Computed values

- Ge12 O48 Pb1 Si11 (C2): G₀W₀@r²SCAN electron energy at the onset of rapid impact ionization from G0W0 15.8 eV, fast impact ionisation onset E_onset for holes (G₀W₀) 14.6 eV, G_0W_0 lifetime τ_e at E − E_CBM = 15 eV 11.7 fs, calculated G0W0 quasiparticle gap used in the ionisation rate calculation 5.92 eV